First-principles data

Calculations on InAl2As2Sb in Cm with HSE yield a theoretical energy band gap of 1.6 eV.

With PET-OMat-S (machine-learned potential), we obtain for the neutral point defect Va_Y (11-fold site) in Y₆ZnTe₂ in P6̄2m (27-atom cell, μ_i = μ_i(pure element)) a formation energy of 1.5 eV.

Calculations on the neutral point defect Hf_Zr in a sheet of Hf₃Zr₂Se₁₀ (30-atom supercell) with HSEsol yield a theoretical largest energy gap near the Fermi level of 1.037 eV and a theoretical ε(lowest unoccupied) − ε(highest occupied) of 1.037 eV.

Calculations on Sc₃RhIn₃Sn₂ in P6̄2m with TM yield a D(E) averaged from about 0.2 eV below to about 0.2 eV above E_F of 0.359 states/eV per atom.

Calculations on a neutral Ta vacancy in TaCu3Zn2 in P4/mmm (24-atom cell, from the pure elements) with SG4 (remark: doubtful: it includes the strain energy of another functional's geometry) yield a formation energy of 2.7 eV.

Calculations on the point defect P_Se (site 1 of 2) in Nb₂MoSe₂Te₄ in P3m1 (1/8 substitution) with rVV10 (remark: doubtful: the cells may differ in a second way, such as a distortion that only some of them made, so their differences needn't come from the stated change) yield a D(E) averaged from about 0.4 eV below to about 0.4 eV above E_F of 0.698 states/eV per atom.

With r²SCAN, we obtain for YSc₂CuAl₃Ge₂ in Amm2 an enthalpy of formation of -0.7 eV/atom.

With LDA, we obtain for a (100)-oriented surface of Pu₂Rh₂In in P4/mbm (7.4 Å thick layer) a magnetic moment per atom of 2.0 Bohr magnetons per atom.

With HSE, we obtain for the (100) surface of CsRb4F5 in C2/m (5.8 Å film) an E_vac − E_VBM of 6.2 eV.

With MS1, we obtain for P substituting for S in CuBSSe in I212121 (1 in 8) a total magnetization of the cell of 1 μB and a maximum local spin moment of 0.171 μB.

Calculations on the neutral point defect Hᵢ in CuCrO₂ in C2/m (32-atom cell, μ_i = μ_i(pure element)) with HSE (remark: doubtful: it includes the strain energy of another functional's geometry) yield a formation energy of 1.3 eV.

Calculations on In₂TiO₃ in Pnma with HSE yield a theoretical energy band gap of 1.7 eV.

Calculations on the neutral point defect Cl_Te in a sheet of RhTeCl (36-atom supercell) with HISS (remark: doubtful) yield a theoretical largest energy gap near the Fermi level of 1.304 eV.

With PBE0, we obtain for the point defect Ti_Nb in CsNbCl₆ in R3̄m (1/4 substitution) a theoretical largest energy gap near the Fermi level of 2.640 eV, a theoretical ε(lowest unoccupied) − ε(highest occupied) of 1.126 eV, a total magnetization of the cell of 1 μB and a maximum local spin moment of 0.130 μB.

Calculations on the neutral point defect Va_Mo (next to 6 C) in CrMo₃C₂N₂ in P3m1 (32-atom supercell) with r²SCAN yield an avg. 1NN radial relaxation around the defect (+ outward, − inward) of 0.006 Å and a maximum host-atom displacement of 0.078 Å.

With GGA-PBEsol, we obtain for W substituting for Pt in fluorite-type PtSn2 in Fm-3m (1 in 8) (remark: doubtful) an energy of substitution of 3.2 eV.

With HSE, we obtain for the neutral point defect Al_Pt (12-fold site) in Pt₂PdAl in Fmmm (32-atom cell, μ_i = μ_i(pure element)) (remark: doubtful: it includes the strain energy of another functional's geometry) a formation energy of -1.5 eV.

With r²SCAN, we obtain for Fe₂AlSi in P4/mmm an atomic volume of 11 A^3/atom.

With r²SCAN, we obtain for Ti4MoWCr6 in I4/mmm (remark: doubtful: a missing or small moment may come from starting with too little spin, or none) a D(E) averaged from about 0.4 eV below to about 0.4 eV above E_F of 1.316 states/eV per atom and an E_mix (ref. Ti₂WCr₃ and Ti₂MoCr₃, both P4/mmm) of 41.52 meV/atom.

Calculations on MnRh₂Ga in Fm3̄m with HSE yield a magnetic moment per atom of 1.2 Bohr magnetons per atom.

Calculations on a neutral La-on-Mg antisite (next to 4 La, 4 Mg and 6 Zn) in Mg3La2Zn3 in R3m (32-atom cell) with PBEsol+D3(BJ) yield a D(E) averaged from about 0.4 eV below to about 0.4 eV above E_F of 0.528 states/eV per atom.

With GGA-PBEsol, we obtain for Y₃Sn₃Ge in Cmcm a D(E) averaged from about 0.4 eV below to about 0.4 eV above E_F of 0.407 states/eV per atom.

With r2SCAN+rVV10, we obtain for ZrTiTe2Se2 in P2/m a D(E) averaged from about 0.4 eV below to about 0.4 eV above E_F of 0.341 states/eV per atom.

With r²SCAN, we obtain for the point defect Cr_Cu in MnCo₂CuN in P2/m (1/6 substitution) a lattice parameter a of 3.746 Å, a unit-cell edge length b of 3.746 Å, a unit-cell parameter c of 3.886 Å, a mean distance between the dopant and its 12 nearest neighbours of 2.711 Å and a volumetric strain based on volume per atom of 0.851 %.

With vdW-DF2, we obtain for the (100) surface of Ta4FeCo in I422 (9.0 Å film) a theoretical energy band gap of 0.0 eV.

With r²SCAN, we obtain for a (110)-oriented surface of YScPd₂ in Fm3̄m (4.8 Å thick layer) a D(E) averaged from about 0.2 eV below to about 0.2 eV above E_F of 0.768 states/eV per atom.

Calculations on the point defect Cl_Se (site 1 of 3) in Hf₂Ti₂S₅Se₃ in Pm (1/6 substitution) with r2SCAN+D3(BJ) yield an energy of substitution of -0.8 eV.

With HSE, we obtain for a (100)-oriented surface of YbMn₂Ge₂ in I4/mmm (5.8 Å thick layer) (remark: doubtful: it includes the strain energy of another functional's geometry) a specific surface energy of 1.2 J/m2.

Calculations on W₄Te₃Se₉ in P1 with rVV10 yield a D(E) averaged from about 0.4 eV below to about 0.4 eV above E_F of 0.448 states/eV per atom and an E_mix (ref. WTe₃ and WSe₃, both Cmcm) of 3.036 meV/atom.

Calculations on a (110)-oriented surface of Sc₄RhPd₃ in P4/mmm (9.1 Å thick layer) with r2SCAN+SOC yield a D(E) averaged from about 0.2 eV below to about 0.2 eV above E_F of 0.563 states/eV per atom.

With HSE, we obtain for the (11-20) surface of YSiO in R-3m (3.8 Å film) a theoretical min. direct gap of 0.836 eV.

With HISS, we obtain for Pd₈AuZn₂ in C2/m a theoretical energy band gap of 0.0 eV.